Calculations on tetragonal Ni-In-Pb compound Ni<sub>5</sub>In<sub>2</sub>Pb (I4/mmm, No. 139) with SCAN (remark: doubtful: it includes the strain energy of another functional's geometry) yield a formation energy of 0.14 eV per atom.
With r2SCAN, we obtain for rhombohedral indium scandium oxide In<sub>3</sub>ScO<sub>6</sub> (R-3, No. 148) an orientationally averaged effective hole mass (harmonic average) of 2.130 m_e.
With PBEsol, we obtain for trigonal La-Au-Al compound La<sub>2</sub>Au<sub>6</sub>Al (P-3m1, No. 164) (-1.6% uniaxial strain parallel to [0001]) a theoretical bandgap energy of 0.00 eV.
Calculations on C3H6CrN2O6 (P21/m) (-1.5% biaxial strain in the (001) plane) with PBEsol0 yield a theoretical minimum direct band gap of 3.621 eV.
With r2SCAN, we obtain for Cu5Ge (C2/m) (-2.4% biaxial strain in the (100) plane) a lattice parameter a of 8.217 Å, a b-axis length of 3.604 Å, a length of lattice vector c of 4.995 Å, a ρ<sub>calc</sub> of 9.185 g/cm^3, a mean nearest-neighbour distance of 2.471 Å and a d<sub>min</sub>(Cu–first shell) of 2.458 Å.
Calculations on AgAl2Se4 (P-42m) (on the lattice of AgAl2Te4) with HSE06 yield a D(E) averaged from about 0.2 eV below to about 0.2 eV above E<sub>F</sub> of 0.780 states/eV per atom, a G<sub>VRH</sub> of 8.62 GPa, an isotropic Young's modulus in the Voigt–Reuss–Hill (VRH) scheme of 20.67 GPa, an elastic stiffness constant C<sub>11</sub> of 30.29 GPa, an elastic stiffness constant C<sub>12</sub> of 9.16 GPa and an elastic stiffness constant C<sub>13</sub> of 3.23 GPa.
With PBEsol, we obtain for Fe (Fm-3m) a lattice parameter a of 3.410 Å, a ρ<sub>calc</sub> of 9.354 g/cm^3, a mean nearest-neighbour distance of 2.411 Å, a d<sub>min</sub>(Fe–first shell) of 2.411 Å and a longest Fe bond length in the first coordination shell of 2.411 Å. In experiments on it, a = 3.59 Å (fcc, metastable fcc phase). In experiments on Fe (cubic), the density is 7.9 g/cm³.
Calculations on monoclinic Co-Cu-Ru compound Co<sub>10</sub>CuRu (Cm, No. 8) with r2SCAN yield a D(E) averaged from about 0.4 eV below to about 0.4 eV above E<sub>F</sub> of 0.857 states/eV per atom, a near-E<sub>F</sub> spin polarization of -58.83 % and a maximum atom-resolved spin moment of 1.822 Bohr magnetons.
With EAM (force field), we obtain for monoclinic Fe-Co-Pt compound Fe<sub>3</sub>CoPt<sub>4</sub> (C2/m, No. 12) an average volume per atom of 12.8 Å³ per atom.
Calculations on ZrIrNiSn (R3m) (+2.4% uniaxial strain along [11-20]) with PET-MAD-S 1.6 (machine-learned potential) yield an average volume per atom of 16.7 Å³ per atom.
Calculations on In3AlO6 (Cmc21) with MACE-MPA-0 (machine-learned potential) yield an average volume per atom of 12.6 Å³ per atom.
With PBEsol+U, we obtain for tetragonal samarium nickel ruthenium germanide SmNiRuGe<sub>2</sub> (I-4m2, No. 119) a D(E) averaged from about 0.2 eV below to about 0.2 eV above E<sub>F</sub> of 0.543 states/eV per atom, a near-E<sub>F</sub> spin polarization of 25.51 % and a maximum atom-resolved spin moment of 5.645 Bohr magnetons.
Calculations on Ti2TaGe3 (Cmmm) with PET-MAD-S 1.6 (machine-learned potential) yield a G<sub>VRH</sub> of 48.67 GPa, an isotropic Young's modulus in the Voigt–Reuss–Hill (VRH) scheme of 129.8 GPa, an isotropic Poisson ratio (VRH) of 0.334, a longitudinal sound velocity v<sub>l</sub> (polycrystalline) of 4.798 km/s, a polycrystalline transverse sound velocity of 2.397 km/s and a Debye temperature from elastic wave velocities of 316.7 K.
Calculations on rhombohedral lanthanum lead titanium oxide La<sub>2</sub>PbTiO<sub>6</sub> (R3, No. 146) with r2SCANh yield a lowest photon energy hν with α ≥ 10 μm⁻¹ of 3.709 eV, an optical reflectivity at a wavelength of 589 nm of 15.83 %, a refractive index n (λ = 589 nm) of 2.321, a k (589 nm) of 0.000, a refractive index n (λ = 193 nm) of 2.352 and a k (193 nm) of 1.158.
Calculations on monoclinic Ga<sub>2</sub>AlPTe<sub>3</sub> (Cm, No. 8) with MACE-MPA-0 (machine-learned potential) yield an average volume per atom of 28.7 Å³ per atom.
Calculations on orthorhombic V-Cr-Os-Ru compound V<sub>6</sub>CrOsRu<sub>4</sub> (Immm, No. 71) with r2SCAN yield a formation energy of -0.30 eV per atom.
With PBEsol, we obtain for rhombohedral Hf<sub>2</sub>Ti<sub>2</sub>C<sub>3</sub>O (R-3m, No. 166) (at 15 gigapascals) an elastic stiffness constant C<sub>33</sub> of 489.9 GPa, an elastic stiffness constant C<sub>44</sub> of 202.3 GPa, an isotropic Poisson ratio (VRH) of 0.239, a longitudinal sound velocity v<sub>l</sub> (polycrystalline) of 7.409 km/s, a polycrystalline transverse sound velocity of 4.338 km/s and a Debye temperature from elastic wave velocities of 655.2 K.
With LAK, we obtain for cubic Nb-Ru-Fe-In compound NbRuFeIn (F-43m, No. 216) (-1.5% (001) biaxial strain) an elastic strain energy of 7.650 meV/atom and a mean biaxial stress (tension positive) of -5.052 GPa.
Calculations on rhombohedral magnesium lanthanum tin oxide MgLa<sub>2</sub>SnO<sub>6</sub> (R-3, No. 148) with r2SCAN yield an average volume per atom of 12.9 Å³ per atom.
With r2SCAN+D3(BJ), we obtain for monoclinic I<sub>2</sub>Br (C2, No. 5) (-1% uniaxial strain parallel to [100]) a longest I bond length in the first coordination shell of 2.882 Å.
With PET-MAD-S 1.6 (machine-learned potential), we obtain for CsAgPtF6 (P312) an elastic stiffness constant C<sub>11</sub> of 33.79 GPa, an elastic stiffness constant C<sub>12</sub> of 31.25 GPa, an elastic stiffness constant C<sub>13</sub> of 17.35 GPa, an elastic stiffness constant C<sub>33</sub> of 27.02 GPa and an elastic stiffness constant C<sub>44</sub> of 9.48 GPa.
With r2SCAN+SOC, we obtain for orthorhombic In-Pb compound In<sub>7</sub>Pb<sub>5</sub> (Pmm2, No. 25) an average volume per atom of 28.6 Å³ per atom.
With EV93, we obtain for tetragonal Ga<sub>2</sub>S<sub>2</sub>Te (I4<sub>1</sub>md, No. 109) (-2% (110) biaxial strain) a theoretical minimum direct band gap of 2.467 eV.
With revTPSS, we obtain for orthorhombic Sn<sub>2</sub>Ge<sub>3</sub>Si<sub>3</sub> (Amm2, No. 38) a theoretical bandgap energy of 0.00 eV.
With OFR2, we obtain for tetragonal rubidium magnesium copper telluride RbMgCuTe<sub>2</sub> (I-4m2, No. 119) (+3% uniaxial strain parallel to [110]) a conduction-band effective mass of 0.19 m_e.
Calculations on Co6Al (R-3) (at 1.5 GPa) with MEAM (force field) yield an average volume per atom of 11.5 Å³ per atom.
With AK13, we obtain for tetragonal Pb<sub>2</sub>Zn<sub>2</sub>SeTe<sub>3</sub> (P-4m2, No. 115) a lowest photon energy hν with α ≥ 10 μm⁻¹ of 2.373 eV, an optical reflectivity at a wavelength of 589 nm of 28.64 %, a refractive index n (λ = 589 nm) of 3.246, a k (589 nm) of 0.407, a refractive index n (λ = 193 nm) of 1.316 and a k (193 nm) of 1.576.
With PBEsol+SOC, we obtain for CaV7O12 (Im-3) a net magnetic moment μ of 0.65 Bohr magnetons per atom.
With PBEsol+DMFT, we obtain for Co₄IrNiAl₂ (Cmmm, #65) a largest paramagnetic-state d-shell local moment at long times of 0.433 Bohr magnetons, a max. d-shell μ<sub>inst</sub> of 1.480 Bohr magnetons and a quasiparticle mass enhancement 1/Z of 1.709.
With PET-OMat-S (machine-learned potential), we obtain for WRh7 (Fm-3m) an incompressibility of 258 GPa.
Calculations on hexagonal Mg-Zn compound MgZn<sub>5</sub> (P-62m, No. 189) (with the lattice vectors of AuZn<sub>5</sub>) with MS1 yield a D(E) averaged from about 0.2 eV below to about 0.2 eV above E<sub>F</sub> of 0.245 states/eV per atom.
With r2SCAN+rVV10, we obtain for monoclinic C<sub>2</sub>H<sub>8</sub>CoN<sub>2</sub>O<sub>4</sub>Te<sub>2</sub> (P2<sub>1</sub>/c, No. 14) (at 8 gigapascals) (remark: doubtful) an orientationally averaged effective hole mass (harmonic average) of 0.615 m_e.